Ca2MoO5 (space group I4mm) / rev-vdW-DF2 / calculated bandgap 3.15 eV